1. TaCl<sub>3</sub>I → TaCl<sub>3</sub> + I (gas phase): r2SCAN-D4//ωB97X-D3(BJ) (remark: not checked against measurements; includes a large, rough spin-orbit shift; a ground state's spin is unsure) D_0 3.00 eV
2. loss of one F atom from adsorbed PF<sub>3</sub> to the surface, forming PF<sub>2</sub>* and F*, on Si-terminated Mo<sub>3</sub>Si(110): harmonic transition-state theory on r2SCAN+rVV10//rev-vdW-DF2 (remark: the same calculation in rev-vdW-DF2 missed its lab check on barriers) log10(k<sub>1</sub>/s⁻¹), forward step, T = 200 °C 2.5, log10(k<sub>1</sub>/s⁻¹), forward step, T = 300 °C 4.3, log10(k<sub>1</sub>/s⁻¹), forward step, T = 400 °C 5.5, log10 of the backward rate constant in site⁻¹ s⁻¹ at 300 °C and unit coverages 4.0, log10 of the reaction probability per gas-surface collision at 300 °C 0.0
3. clean Mo(110) surface, C atom (bonded to 2 C and S, and to Mo of the surface) of intact adsorbed PhSH, areal coverage of 0.89 per square nanometer: r2SCAN on r2SCAN+rVV10 geometries (remark: at best metastable, as a reacted form is lower) Q<sub>Bader</sub> of C (ground state) -0.29 e, atoms-in-molecules (AIM) charge on C with the core vacancy present and its charge counted -1.24 e, increase in the adsorbate's Bader electron population with the core hole (an overestimate of the charge transfer) 0.97
4. gas-phase dissociative electron attachment e⁻ + InCl3(NCMe) → InCl2(NCMe)⁻ (as loosely held pieces) + Cl, NCMe: acetonitrile: PBE0-D3(BJ)//ωB97X-D3(BJ) (remark: not checked against measurements) thermochemical onset at 0 K 0.74 eV
5. bare Rh(111), P atom (bonded to 3 H, and to Rh of the surface) of intact adsorbed PH3, coverage 1.01 per nm²: r2SCAN ΔSCF on r2SCAN+rVV10 geometries (remark: not checked against measurements; at best metastable, as a reacted form is lower) ΔE<sub>B</sub>(P 2p3/2) relative to P bound to 3 H in PH<sub>3</sub>(g), with the adsorbate-free work function φ added to the Fermi-referenced E<sub>B</sub> -1.18 eV, initial-state P 2p3/2 binding energy shift (vs. P bound to 3 H in gaseous PH<sub>3</sub>, work function of the adsorbate-free surface added) 2.03 eV, screening contribution ΔE<sub>scr</sub> to the P 2p3/2 XPS shift from P with 3 H nearest neighbours in PH<sub>3</sub> vapour, after adding the surface's pre-adsorption work function -3.21 eV
6. substitutional H on an O site in amorphous indium zinc oxide (In/Zn = 5/1), site-averaged, Fermi level at the conduction band minimum (n-type limit), ½O<sub>2</sub> and ½H<sub>2</sub> references: HSE (remark: a learned potential made the glass; not checked against measurements) E^f (q = +1) 2.42 eV
7. vanadium on W's site beside O on Se's site in free-standing monolayer 2H-WSe2: rev-vdW-DF2 (remark: depends on the cell's size; such values missed their lab check) transition level ε(+/0) measured from the VBM -0.29 eV, transition level ε(+/0) measured down from the CBM 1.88 eV, vacuum-referenced (+1/0) charge transition level -5.60 eV
8. low-density amorphous InGaZnO<sub>4</sub> (4.75 g/cm³), In atom (neighbours O at 2.04, 2.08, 2.19 and 2.28 Å; nearest metal Ga at 2.83 Å; 1.82 Å from the defect) with the most spin in its sphere at an O vacancy (charge +1; the missing O was bonded to 2 In and 1 Ga; nearest metals In at 1.8 Å, Ga at 2.0 Å, Zn at 3.0 Å, In at 3.1 Å and Ga at 3.4 Å): LAK on r2SCAN geometries (remark: not checked against measurements; a learned potential made the glass; the isotropic part lacks core polarization; this form is never the stable one in HSE06) A<sub>iso</sub>(¹¹⁵In) 1763 MHz, A<sub>min</sub>(¹¹⁵In) (hyperfine principal value of smallest magnitude) 1673 MHz, ¹¹⁵In hyperfine coupling tensor principal component (intermediate in magnitude) 1678 MHz, largest-magnitude eigenvalue of the In-115 hyperfine matrix 1937 MHz
9. aqueous-phase oxidation of GeF<sub>3</sub>-SnH<sub>3</sub> (a model cluster for GeSn) with H<sub>2</sub>O<sub>2</sub> at the Ge-Sn bond, reactants plus 3 explicit H2O, etchant conc. 1 M, multistep oxidative route: ωB97M-V/SMD//B3LYP-D4 (remark: this method missed its lab check) complexation free energy at 25 °C (reactant complex minus separated reactants) 25.2 kJ mol⁻¹, Gibbs free energy of the first intermediate (bond intact) relative to the separated reactants at 25 °C 25.3 kJ mol⁻¹, Gibbs energy of the second transition state relative to the separated reactants (Ge-O forms and Sn-O breaks, 25 °C) 34.7 kJ/mol, Gibbs free energy of the second intermediate (adduct) relative to the separated reactants at 25 °C 29.7 kJ mol⁻¹, Gibbs energy of the third transition state relative to the separated reactants (Sn-O forms, Ge-Sn breaks and Ge-O breaks, 25 °C) 74.5 kJ/mol, Gibbs energy of the third intermediate relative to the separated reactants (with the bond broken and nothing in its place, 25 °C) 21.1 kJ/mol
10. a-InGaZnO (In:Ga:Zn = 3:2:1), O atom (neighbours Zn at 1.95 Å (which has 5 O), In at 2.02 Å (5 O), In at 2.34 Å (6 O); 1.89 Å from the defect) at an O vacancy (charge +2; the missing O was bonded to 3 In and 1 Ga; nearest metals In at 2.1 Å, In at 2.5 Å, In at 2.5 Å, Ga at 2.8 Å and Ga at 3.7 Å): LAK on r2SCAN geometries (remark: such values missed their lab check; a learned potential made the glass) nuclear quadrupole coupling constant C_Q of ¹⁷O 5.08 MHz, asymmetry η<sub>Q</sub> of the quadrupole coupling tensor 0.23
11. a-SiO<sub>2</sub> with an OH site density of 4.1 sites/nm², reaction O-H* + RuCp2 → O-Ru(C5H5)* + CpH (RuCp2 = bis(cyclopentadienyl)ruthenium), surface cell area 1.45 nm²: optB88-vdW//r2SCAN+rVV10 (remark: r2SCAN+rVV10 missed its lab check on barriers; one patch of a glass that a learned potential made; the reference surface relaxed to a lower form; the slab has a lower form) ΔE‡ relative to the separated reactants 0.25 eV
12. iridium (space group Fm-3m), (111)[-1-12] shear loading, all other σ<sub>ij</sub> = 0: r²SCAN Ir–Ir distance for the most elongated Ir–Ir neighbor pair under 0% shear strain 2.718 Å, Ir–Ir distance for the most elongated Ir–Ir neighbor pair under 1.4% shear strain 2.727 Å, Ir–Ir distance for the most elongated Ir–Ir neighbor pair under 3.5% shear strain 2.742 Å, Ir–Ir distance for the most elongated Ir–Ir neighbor pair under 7% shear strain 2.772 Å, Ir–Ir distance for the most elongated Ir–Ir neighbor pair under 10.5% shear strain 2.808 Å, Ir–Ir distance for the most elongated Ir–Ir neighbor pair under 14% shear strain 2.849 Å